Computed values

With DFT-PBEsol, we obtain for gamma-O₃W (remark: doubtful) an orientationally averaged effective hole mass (harmonic average) of 1.857 mₑ.